HSE06+D3(BJ) gives VTaCTe2 [P3m1, no. 156] a lowest zone-centre optic mode frequency (negative when imaginary) of 89.08 cm-1. MACE-MPA-0 (machine-learned potential) predicts that Ge5S7 [C2/m, no. 12] has a lowest zone-centre optic mode frequency (negative when imaginary) of -90.83 cm-1.